Calculated properties

Q: What does r2SCAN+rVV10 on rev-vdW-DF2 geometries give for an ordered monolayer of the amine C12H27N (R-NH2 → RNH2*, R = dodecyl) on bare GeO$_{2}$(110) in the rutile structure (remark: not checked against measurements; sensitive to the slab's thickness; a small difference, which magnifies errors; at one density or more, not every molecule is bonded to the surface)?
A: The reaction energy per added molecule (on going from 3.74 to 4.20 per nm², negative if favourable) is -1.0 eV.

Task: estimate the GGA-PBEsol result for a single Sb atom adsorbed on clean GaAs(110) (remark: not checked against measurements).
Answer: adsorption energy from the free atom (negative if bound) -2.224 eV

Task: estimate the G0W0@ωB97X-D3(BJ)//ωB97X-D3(BJ) result for gaseous Ga(acac) (name: (acetylacetonato)gallium) (remark: not checked against measurements).
Answer: binding energy of occupied level 8 (counted from the highest, with levels of like energy grouped) 14.4 eV, binding energy of occupied level 9 (counted from the highest, with levels of like energy grouped) 14.5 eV, binding energy of occupied level 10 (counted from the highest, with levels of like energy grouped) 14.7 eV, binding energy of occupied level 11 (counted from the highest, with levels of like energy grouped) 15.3 eV, binding energy of occupied level 12 (counted from the highest, with levels of like energy grouped) 16.4 eV and binding energy of occupied level 13 (counted from the highest, with levels of like energy grouped) 16.5 eV

Task: estimate the r²SCAN result for an O atom (neighbours Zn at 1.95 Å (which has 4 O), Ga at 2.07 Å (5 O), In at 2.21 Å (6 O), In at 2.29 Å (6 O); 3.53 Å from the defect) at an O vacancy holding one H (charge +1; as H on metal; the missing O was bonded to 2 Ga and 1 Zn; nearest metals Ga at 1.7 Å, Zn at 2.1 Å, Ga at 2.8 Å, Zn at 2.9 Å and In at 3.4 Å) in a-InGaZnO (In:Ga:Zn = 2:1:2) (remark: such values missed their lab check; a learned potential made the glass; includes a lasting rearrangement of the glass).
Answer: quadrupole coupling C_Q of ¹⁷O -2.13 MHz and field-gradient asymmetry η 0.48